Computed values

Q: What does DFT-r2SCAN give for Al-for-Hf substitution in a monoclinic HfO2(010) stack with TiN(001) electrodes on both sides and 7.5 extra O per nm² (interface 1, m-HfO2 side, 3.4 Å from the electrode's surface plane, site bonded to 7 O, 9.4×10¹³ /cm²) (remark: one site in one model; the defect moves or rebonds away from this site; includes a wider rearrangement of the stack; another form of the defect shifts it differently; only its sign was checked against measurements)?
A: The shift of the electron barrier (positive if the effective work function rises) is 0.07 eV.

Q: What does r2SCAN-D4//ωB97X-D3(BJ) give for the gas-phase dissociative ionization e⁻ + SnH2(OMe) → SnH(OMe)⁺ + H + 2 e⁻ (remark: not checked against measurements)?
A: The thermochemical threshold energy at 0 K is 9.98 eV.

Task: estimate the ωB97M-V//ωB97X-D3(BJ) result for the gas-phase reaction AlF3 + H2O2 → Al(OOH)F2 + HF (remark: this method missed its lab check on activation energies; the saddle lies below the separated products).
Answer: activation enthalpy at 298 K (from separated reactants, singlet path) -5.9 kJ/mol

Q: What does PBE0-D3(BJ)//ωB97X-D3(BJ) give for the gas-phase reaction of TaCl5 with HN(CH3)2 to form Ta(N(CH3)2)Cl4 by proton transfer and HCl elimination (remark: the same calculation in ωB97M-V missed its lab check on transition metals' reaction enthalpies)?
A: The reaction enthalpy at 298 K is 6.4 kJ/mol.

Task: estimate the r2SCAN+rVV10 result for the etch step (*O)3SiH + HF(g) + NH3(g) → (*O)2SiHF + *OH + NH3(g) (HF breaking the Si-O back bond, with NH3 as the proton's relay) on α-cristobalite SiO2(101) with 4.9 Si-H per nm² (in-plane cell area of 1.63 nm²) (remark: this method missed its lab check on barriers; a better way to the gas may need less; a higher saddle may lie on the way; the saddle covers only a later part of the step).
Answer: overall barrier (largest rise from any state to a later one, desorption included) 1.00 eV

Q: What does transition-state theory on ωB97M(2)//PBE0-D3(BJ) give for the gas-phase reaction RuCp(allyl)(CO) + H2 → RuCpH(CO) + propene (remark: not checked against measurements; oxidative addition wasn't searched)?
A: The log10 of the rate per molecule in s⁻¹ under 100 Pa of the co-reactant (200 °C) is -17.6, the log10 of the rate per molecule in s⁻¹ under 100 Pa of the co-reactant (300 °C) is -13.7 and the log10 of the rate per molecule in s⁻¹ under 100 Pa of the co-reactant (400 °C) is -11.0.

Task: estimate the DFT-r2SCAN result for the 13 non-hydroxyl O atoms (those within 4 Å of the defect) at interstitial H (charge +1; as a hydroxyl; nearest metals Zn at 2.3 Å, Zn at 2.4 Å, In at 2.5 Å, Ga at 2.7 Å and Ga at 3.4 Å) in a-InGaZnO4 at a low density of 5.53 g/cm³ (remark: not checked against measurements; a learned potential made the glass; without the cell's charged background, about 0.2 eV higher per unit of positive charge).
Answer: mean initial-state O 1s binding-energy shift (relative to the same atoms without the defect) 0.14 eV

Task: estimate the DFT (LDA) result for perovskite SrTiO3 with 1 Al for Ti and 1 Nb for Ti in 8 formula units (lowest arrangement found, stress-free, space group Pm, pseudocubic axes a ≤ b ≤ c, single domain at 0 K and fixed strain) (remark: the same calculation in r2SCAN+rVV10 missed its lab check; functionals disagree over twofold along one direction; the cell is polar, so this may be a frozen ferroelectric's response; omits the quantum motion that keeps real SrTiO3 non-polar).
Answer: mean static permittivity 175, static permittivity along a 168, static permittivity along b 170 and static permittivity along c 187

Task: estimate the r2SCAN+rVV10 result for GaEt3 adsorbed on 4H-SiC(0001), with one OH on each top Si atom (coverage 1.02 per nm², intact) (remark: an idealized termination).
Answer: net Bader charge on the adsorbate 0.01 e and vacuum level shift on adsorption 0.12 eV

Q: What does r2SCAN + spin-orbit coupling + Boltzmann transport with a constant mean free path give for Ga6Y (P4/nbm) (relaxed using the r2SCAN functional) (remark: the same calculation in r2SCAN missed its lab check; so anisotropic that a polycrystal's value can lie far from the mean)?
A: The apparent carrier density from the size of the mean Hall coefficient at 295 K is 1.86 ×10²² cm⁻³ and the Hall mobility at 295 K per nm of mean free path is 1.30 cm²/(V s).

Task: estimate the TASK on r2SCAN geometries result for β-Ga2O3 (C2/m) with 2.78% I occupancy of the O sublattice (N_I = 1.6×10²¹ cm⁻³) (periodic array of neutral dopants, site beside 3 Ga (1 of them tetrahedral), at the undoped r2SCAN lattice, no spin-orbit coupling) (remark: not checked against measurements; forms that distort the whole host were lower).
Answer: Fermi level above the conduction band edge (undoped host with as many electrons in rigid bands) 1.279 eV and density of states at the Fermi level (undoped host with as many electrons in rigid bands) 2.4e+21 per eV per cm³

Task: estimate the r2SCAN+rVV10 result for W(CO)6 adsorbed on W(110) (clean surface) (supercell area of 1.13 nm²) (remark: the adsorbed molecule has a nearly broken bond).
Answer: molecular adsorption energy (negative if bound) -5.54 eV

Task: estimate the HSE06 on r2SCAN geometries result for a Zn atom (bonded to 4 O and 1 H; to 4 O without the defect; 1.71 Å from the defect) at interstitial H (charge -1; as H on metal; nearest metals Ga at 1.5 Å, Zn at 1.7 Å, Ga at 2.9 Å, Ga at 3.3 Å and Ga at 3.4 Å) in In-Ga-Zn oxide (amorphous, 1:4:1 metal atomic ratio) (remark: such values missed their lab check; a learned potential made the glass; usually not the lowest form at this charge).
Answer: quadrupole coupling C_Q of ⁶⁷Zn 7.7 MHz

Q: What does DFT-PBEsol give for a coherent epitaxial Ta layer on a one-monolayer-thick MoS2 sheet (remark: the same calculation in r2SCAN+rVV10 missed its lab check on wetting)?
A: The energy per atom to add monolayer 1 from the unstrained bulk metal (negative if it wets) is 1.81 eV, the energy per atom to add monolayer 2 from the unstrained bulk metal is -0.02 eV, the energy per atom to add monolayer 3 from the unstrained bulk metal is 0.12 eV, the change in surface energy from the first monolayer, against the bulk metal is 3.39 J/m² and the binding energy per atom of the first monolayer against free atoms (positive if bound) is 7.13 eV.

Q: What does CCSD(T)//PBE0-D3(BJ) give for the gas-phase reaction NHCHCHNH → NHCHCN + H2 (remark: the same calculation in ωB97M-V missed its lab check on main-group barriers)?
A: The activation enthalpy at 298 K (one step) is 401.5 kJ/mol.

Q: What does r2SCAN + T-matrix and Boltzmann transport give for an Al-on-Ga substitution (Al_Ga) in zinc blende GaAs (F-43m) (1 × 10²⁰ neutral defects per cubic centimeter) (remark: this method missed its lab check)?
A: The mean phonon-defect scattering rate (0.5 THz) is 0.0042 ns⁻¹, the mean phonon-defect scattering rate (1 THz) is 0.076 ns⁻¹, the mean phonon-defect scattering rate (1.5 THz) is 0.52 ns⁻¹, the mean phonon-defect scattering rate (2 THz) is 3.6 ns⁻¹, the mean phonon-defect scattering rate (3 THz) is 29 ns⁻¹ and the mean phonon-defect scattering rate (4 THz) is 5.7 ns⁻¹.